In2Al3AsP4 (space group R3m), +1.6% biaxial strain in the (0001) plane
functional: optB86b-vdW
computed band gap Eg: 1.01 eV

Cd2SeTe (space group P3m1)
functional: rVV10
computed band gap Eg: 0.00 eV

triclinic Ba4 Br2 Cl1 I1 N4 Si2 (space group P1), constrained to the Ba4C2N4Br2ICl lattice
functional: HSE
computed band gap Eg: 3.43 eV

monoclinic Ag2 S1 Te2 (space group C2/m)
functional: HSE
computed band gap Eg: 0.00 eV

tetragonal F1 H5 Rb2 Sn1 (space group I4mm), uniaxially strained by +2.25% along [100]
functional: DD-r2SCANH
computed band gap Eg: 4.50 eV

triclinic Mg3 Pb2 S4 Se2 Zn1 (space group P1), constrained to the Mg3ZnCd2S4Se2 lattice
functional: GW (G0W0@r2SCAN)
computed band gap Eg: 2.90 eV

tetragonal As4 Be1 Cd1 Si2 (space group I-4)
functional: HSE
computed band gap Eg: 1.82 eV

hexagonal C1 Ga1 Re2 (space group P63/mmc)
functional: HSE12
computed band gap Eg: 0.00 eV

monoclinic C10H10Cl4N2Pt (space group C2/m)
functional: rVV10
computed band gap Eg: 0.73 eV

ZrV3S5Te3 (space group P3m1)
functional: PBEsol+DMFT
computed band gap Eg: 0.00 eV

orthorhombic As3 Fe5 Sb1 (space group Imm2), under +6.75% shear between [001] and [100]
functional: r²SCAN
computed band gap Eg: 0.00 eV

monoclinic Bi2 Pb1 Se2 Te2 (space group P2/m), uniaxially strained by +3% along [100]
functional: N12-SX
computed band gap Eg: 0.82 eV